Computed values

BLYP run on monoclinic Sr₂Sc₃InO₈ in Cm, no. 8 (remark: doubtful: it includes the strain energy of another functional's geometry) finished: energy of mixing from SrSc2O4 and SrIn2O4 in the Cmcm structure = 9.224 meV/atom